Calculated properties

WMoO4 (space group Cm), sheet, 2 layers
functional: HSE06@PBE
valence band maximum below the vacuum level: 6.73 eV

ScInN2 (space group C2/m), (010) surface, 8.0 Å film
functional: LDA
electron work function: 4.51 eV

titanium tantalum carbide (TiTaC₂) (space group R-3m)
functional: PBEsol
D(E) averaged from about 0.2 eV below to about 0.2 eV above E_F: 0.294 states/eV per atom
average electron speed at the Fermi level: 6.827 10⁵ m/s

ordered InSe₀.₅S₀.₅ (space group R3m)
functional: PBE0@PBE
calculated VBM–CBM gap: 1.53 eV

La2MnFeSi2 (space group P-4m2), neutral Mn vacancy, 24-atom cell, from the pure elements
functional: PBE
energy of formation: 1.04 eV

sodium monosulfide, film, in (111) orientation,, ~11 Å thick, outermost Na replaced by Li
functional: PBE+D3(BJ)
valence band maximum below the vacuum level: 5.15 eV

tantalum vanadium oxide (TaVO₅) (space group P2₁/m), (010) surface plane, 9.3-Å-thick slab
functional: HSE06
calculated VBM–CBM gap: 2.62 eV

iridium platinum silicide (IrPtSi₂) (space group P2₁/m), (010) surface plane, 7.1-Å-thick slab
functional: WC
calculated VBM–CBM gap: 0.00 eV

GaInSSe (space group R3m), freestanding sheet, number of layers: 2
functional: PBE+D3(BJ)
remark: doubtful
valence band maximum below the vacuum level: 6.19 eV

gold
functional: PBEsol
bulk modulus B: 175 GPa
measured: bulk modulus 165 GPa (typical value)

cadmium mercury zinc sulfide (CdHgZn₃S₅) (space group R3m)
functional: PBEsol
minimum optical phonon frequency ω_min at the Γ point (imaginary modes negative): 26.08 cm-1

TiCu intermetallic (space group Pnma), (100) surface plane, 7.8-Å-thick slab
functional: PET-OMAD-S (machine-learned potential)
surface energy γ: 1.96 J m-2